Computed values

When a sheet of Re3Te2Se2Br (P-1) (1 layer) is calculated with PBE+D3(BJ), the electron affinity (EA) is 5.0 eV.
When a (11-20)-oriented In2GaSb3 surface (P3m1, No. 156) (6.8 Å film) is calculated with PBEsol, the electron affinity (EA) is 4.5 eV.
When a sheet of BiSbSeTe2 (R3m) (1 layer) is calculated with r2SCAN+D4 (remark: doubtful), the electron affinity (EA) is 4.1 eV.
We ran r²SCAN on a (110)-oriented chalcopyrite MgSiAs2 surface (10.5 Å film) and found that its electron affinity (EA) is 4.3 eV.
We ran r2SCAN+D4 on a sheet of Sb2Se3 (Pnma) (2 layers) and found that its electron affinity (EA) is 4.2 eV. Measurements on Sb2Se3 (Pnma) find an electron affinity of 4.15 eV.
We ran PBE on a (11-20)-oriented HCdOCl surface (P6_3mc, No. 186) (9.1 Å film) and found that its electron affinity (EA) is 4.0 eV.
When an ultrathin sheet of GeBiSbTe4 (R3m, No. 160) (1 layer) is calculated with rVV10 (remark: doubtful), the electron affinity (EA) is 4.9 eV.
We ran optB88-vdW on a (110)-oriented zinc blende Si0.5Ge0.5 surface (7.8 Å film, hydrogen-capped) and found that its electron affinity (EA) is 3.3 eV.
When a (0001)-oriented ordered Sn0.5Ge0.5 surface (R-3m, No. 166) (14.3 Å film, hydrogen-capped) is calculated with PBEsol, the electron affinity (EA) is 4.5 eV.
We ran PBEsol on the (100) surface of tetragonal WO3 (P4/ncc) (13.2 Å film) and found that its electron affinity (EA) is 7.6 eV. In experiments on WO3 (P21/c), the electron affinity is 6.4 eV.
We ran HSE06@PBE on a (100)-oriented IrSbTe surface (Pca2_1, No. 29) (9.6 Å film) (remark: doubtful: the step to a band edge, which was taken from another method's bands, may not hold here) and found that its electron affinity (EA) is 4.6 eV.
We ran PBE on a (100)-oriented tetragonal HfO2 surface (7.2 Å film) and found that its electron affinity (EA) is 2.1 eV. Measurements on HfO2 (phase not stated) find an electron affinity of 2.5 eV.
We ran PBEsol on a (11-20)-oriented AgBiPI surface (R3m, No. 160) (4.1 Å film) and found that its electron affinity (EA) is 3.8 eV.
We ran HSEsol on an ultrathin sheet of bulk Janus 3R-MoSSe (1 layer) (remark: doubtful) and found that its electron affinity (EA) is 4.2 eV.
When a (0001)-oriented alpha-quartz GeO2 surface (P3_221, No. 154) (5.7 Å film) is calculated with PBEsol, the electron affinity (EA) is 6.1 eV.
When a (110)-oriented ordered In0.5Al0.5N surface (I-42d, No. 122) (10.0 Å film) is calculated with PW91, the electron affinity (EA) is 4.3 eV.
When the (110) face of galena (PbS) (Fm-3m, No. 225) (8.5 Å film) is calculated with PBEsol, the electron affinity (EA) is 3.3 eV. In experiments on PbS (Fm-3m), the electron affinity is 4.6 eV (300 K).
When a (100)-oriented orthorhombic perovskite SrHfO3 surface (Pnma, No. 62) (8.7 Å film) is calculated with r²SCAN, the electron affinity (EA) is 1.9 eV.
We ran PBE on the (11-20) surface of Ga3PAs2 (P3m1) (9.9 Å film) and found that its electron affinity (EA) is 4.1 eV.
When the (010) surface of Sc4AlInN6 (Pmmn) (14.2 Å film) is calculated with PBE, the electron affinity (EA) is 2.8 eV.
When a (11-20)-oriented GaAl2P3 surface (P3m1, No. 156) (9.7 Å film) is calculated with PBEsol, the electron affinity (EA) is 4.7 eV.
We ran PBE+D3 on the (11-20) surface of HgZnO2 (P3m1) (6.7 Å film) and found that its electron affinity (EA) is 4.6 eV.
When an ultrathin sheet of NaBiAsBr (R3m, No. 160) (1 layer) is calculated with PBE+D3(BJ) (remark: doubtful), the electron affinity (EA) is 3.7 eV.
We ran PBE on a (010)-oriented ordered Hf0.5Zr0.5O2 surface (Pmmn, No. 59) (3.6 Å film) and found that its electron affinity (EA) is 2.6 eV.